Simulation summary

Formula  Space group  System  Method  Remark  Defect formation energy [eV]
LaRhPdSbAs  P4/nmm  neutral Rh vacancy, 30-atom cell, from the pure elements  PET-OMAD-S (machine-learned potential)  -  1.12
AgCuMg3Y3Zn  P-6  neutral Mg-on-Y antisite, 27 atoms per supercell, pure elements as reference  DFT (LDA)  doubtful: it includes the strain energy of another functional's geometry  0.77
CdHg5S6  P1  neutral Hg vacancy (site 3 of 3), 24 atoms per supercell, pure elements as reference  MACE-MPA-0+D3(BJ) (machine-learned potential)  -  2.25
MgO4SiZn  Pmc21  neutral Si vacancy, 28 atoms per supercell, pure elements as reference  r2SCAN+D3(BJ)  -  14.00
Na2PbGeSe4  Cm  neutral Pb-on-Se antisite (site 2 of 3), 32-atom cell, from the pure elements  PBEsol+D3(BJ)  doubtful: it includes the strain energy of another functional's geometry  2.06
AlGa2In4P7  Cm  neutral Ga vacancy (site 1 of 2), 42 atoms per supercell, pure elements as reference  MACE-MPA-0 (machine-learned potential)  -  2.77
As5Ga6InSb2  Imm2  neutral Ga vacancy (site 5 of 6), 28 atoms per supercell, pure elements as reference  DFT (r2SCAN)  -  2.05
Hf2Zr2SSe7  P3m1  neutral S vacancy, 48-atom cell, from the pure elements  SevenNet-0+D3(BJ) (machine-learned potential)  -  3.22
Ca3YNi8  Cm  neutral Y-on-Ca antisite (next to 3 Ca, 12 Ni and 1 Y), 36-atom cell, from the pure elements  DFT (r2SCAN)  -  -0.79
N3TaW2  P3m1  neutral N vacancy (site 4 of 6), 48 atoms per supercell, pure elements as reference  hybrid DFT (HSE06)  doubtful: it includes the strain energy of another functional's geometry  0.95
CuIr3La4  Pmm2  neutral Ir vacancy (site 1 of 3), 32 atoms per supercell, pure elements as reference  hybrid DFT (HSE06)  doubtful: it includes the strain energy of another functional's geometry  0.87
CaSnSr  P31m  neutral Sr self-interstitial, 27 atoms per supercell, pure elements as reference  SevenNet-0 (machine-learned potential)  -  1.79
As2GeRb2  Ibam  neutral Rb self-interstitial, 30 atoms per supercell, pure elements as reference  hybrid DFT (HSE06)  doubtful: it includes the strain energy of another functional's geometry  1.32
Al7In6  R-3m  neutral Al vacancy (12-fold site), in the aluminum-rich limit, using a cell of 26 atoms  mBEEF  doubtful: it includes the strain energy of another functional's geometry  0.19
AgAuCuMg3Y3  P3  neutral interstitial B, 27 atoms per supercell, pure elements as reference  vdW-DF3-opt1  doubtful: it includes the strain energy of another functional's geometry  0.78
Ag6SrZn6  C2/m  neutral Zn-on-Ag antisite (site 2 of 3), 26 atoms per supercell, pure elements as reference  MACE-MPA-0 (machine-learned potential)  -  0.01
Ti4NbC3N2  R-3m  neutral Nb vacancy, 40-atom cell, from the pure elements  DFT (r2SCAN)  -  5.73
La2Pd2In  P4/mbm  neutral La-on-Pd antisite, 30-atom cell, from the pure elements  vdW-DF  doubtful: it includes the strain energy of another functional's geometry  3.68
ZrRh5Si  P4/mmm  neutral Ar interstitial, 28-atom cell, from the pure elements  AM05  doubtful: it includes the strain energy of another functional's geometry  6.29
BaLa5S8  I-4  neutral Ba-on-La antisite (site 1 of 2), 28 atoms per supercell, pure elements as reference  hybrid DFT (HSE06)  doubtful: it includes the strain energy of another functional's geometry  -0.21
CdGeSe4Tl2  I-42m  neutral Tl vacancy, 32 atoms per supercell, pure elements as reference  PET-OMAD-S (machine-learned potential)  -  0.91
glaserite-type LuO8P2Rb3  -  neutral Rb vacancy (7-fold site), 42 atoms per supercell, pure elements as reference  DFT (r2SCAN)  -  4.68
La2LiO6Re  P21/c  neutral Re vacancy, 40 atoms per supercell, pure elements as reference  hybrid DFT (HSE06)  doubtful: it includes the strain energy of another functional's geometry  3.86
In5AlAs3Sb3  Amm2  neutral In vacancy (5-fold site), 24-atom cell, from the pure elements  DFT (LDA)  doubtful: it includes the strain energy of another functional's geometry  0.73
ordered In0.375Ga0.625Sb  Pmm2  neutral Ga-on-In antisite (site 3 of 3), 32 atoms per supercell, pure elements as reference  DFT (LDA)  doubtful: it includes the strain energy of another functional's geometry  0.03
Cu5NiPt2  Pbam  neutral Ni-on-Cu antisite (site 3 of 3), 32 atoms per supercell, pure elements as reference  SOGGA  doubtful: it includes the strain energy of another functional's geometry  0.21
La4PdRh  P4/mcc  neutral Pd vacancy, 24 atoms per supercell, pure elements as reference  DFT (PBEsol)  -  1.74
WMo2Se6  -  neutral Mo-on-Se antisite (next to 2 Mo and 1 W) in a sheet, 27-atom cell, from the pure elements  PET-OMat-S (machine-learned potential)  -  4.88
Ag2In2GeSe6  Cc  neutral Ge vacancy, 44-atom cell, from the pure elements  PET-MAD-S 1.6 (machine-learned potential)  -  2.49
ordered Sn0.75Ge0.25O2  Cm  neutral Sn vacancy (site 1 of 3), 36 atoms per supercell, pure elements as reference  DFT (r2SCAN)  -  12.02
Ba3Fe2O9Ru  P-3m1  neutral Fe vacancy, 30 atoms per supercell, pure elements as reference  hybrid DFT (HSE06)  doubtful: it includes the strain energy of another functional's geometry  6.37
Pd3Se4  R-3m  neutral Se vacancy (site 2 of 2), in the palladium-rich limit, using a cell of 28 atoms  rMS-RPBEl  doubtful: it includes the strain energy of another functional's geometry  0.42